Computed values

formula & space group & method & remark & bulk modulus [GPa] \\
\hline
FeCoNi4 & P21/m & EAM (force field) & - & 167 \\
Ti3W & Immm & PBEsol & - & 143 \\
FeMn₂Zn₃ & P4/mmm, #123 & SevenNet-l3i5 (machine-learned potential) & not the ground state & 108 \\
SiTi₂ & I4/mcm, #140 & HSE06 & - & 158 \\
Na2ZnGeTe4 & I-4 & PET-OMat-S (machine-learned potential) & - & 20 \\
FeCu3C6N6 & P-31m & MACE-MPA-0 (machine-learned potential) & - & 52 \\
Cd₂Se₂TeZn & I4̄m2, #119 & AM05 & - & 50 \\
Fe₅Ni₃ & Cmmm, #65 & MACE-MPA-0 (machine-learned potential) & - & 155 \\